Simulation summary

Calculations on the reaction [C6H6N]* + Ru(EtCp)2 → EtCp* + [C6H6N]Ru(EtCp) (Ru(EtCp)2 = bis(ethylcyclopentadienyl)ruthenium) at a full inhibitor layer of aniline (bound by aniline + OH* → C6H6N* + H2O; 4.6 per nm²), less one molecule per cell, on hydroxylated monoclinic HfO2(-111) surface with 2.3 terminal and 2.3 bridging OH groups per nm² (supercell area of 1.31 nm²) with r2SCAN+rVV10 (remark: not checked against measurements; from a constrained structure, not a true saddle) yield an ETS − E(separated reactants) of 5.61 eV and an Ea from the adsorbed state of 6.42 eV.